{"compound": "Au2VCS", "space_group": "P-6m2", "method": "DFT-PBE", "remark": "doubtful", "lattice constant c [Å]": 9.060}
{"compound": "hexagonal ordered Zr₀.₅Ti₀.₅N", "space_group": "P6̄m2, No. 187", "method": "PET-MAD-S 1.6 (machine-learned potential)", "lowest optical phonon at the zone centre (negative if imaginary) [cm⁻¹]": 206.0}
{"compound": "cubic ScNiP", "space_group": "F4̄3m, No. 216", "method": "DFT-r2SCAN", "lowest optical phonon at the zone centre (negative if imaginary) [cm⁻¹]": 248.0}
{"compound": "Al4P2AsSb", "space_group": "Cm", "method": "DFT-PBE", "density [g/cm³]": 3.217, "mean distance to the nearest neighbour [Å]": 2.436, "lattice constant a [Å]": 13.48, "lattice constant b [Å]": 4.056, "lattice constant c [Å]": 7.028, "β of the conventional cell [°]": 100.0}
{"compound": "BaCaSn2O6", "space_group": "Pmm2", "method": "DFT-PBEsol", "formation energy [eV per atom]": -2.26}
{"compound": "MnCoSn2", "space_group": "P2/m", "method": "DFT (LDA)", "net magnetic moment [μB per atom]": 0.64}
{"compound": "rhombohedral Ni₃SeO₆", "space_group": "R3, No. 146", "method": "PET-OMat-S (machine-learned potential)", "bulk modulus [GPa]": 160}
{"compound": "tetragonal MoTiB₂", "space_group": "I4₁md, No. 109", "method": "DFT-PBEsol", "density of states within about 0.2 eV of the Fermi level [states/eV per atom]": 0.239}
{"compound": "rhombohedral TiBiSc₂O₆", "space_group": "R3, No. 146", "method": "DFT-PBEsol", "largest spin moment on one atom [μB]": 0.216}
{"compound": "rhombohedral PbCdZrTe₄", "space_group": "R3m, No. 160", "method": "DFT-PBEsol", "density [g/cm³]": 7.229, "mean distance to the nearest neighbour [Å]": 2.910, "lattice constant a [Å]": 4.126, "lattice constant c [Å]": 43.06, "mean distance from the Zr site to its 6 nearest neighbours [Å]": 2.932}
{"compound": "Nb4Pt3P8", "space_group": "P-4m2", "method": "DFT-PBE", "volume [Å³ per atom]": 15.6}
{"compound": "orthorhombic hafnium silicate", "space_group": "Pmc2₁, No. 26", "method": "PBE0", "calculated smallest direct gap [eV]": 7.109}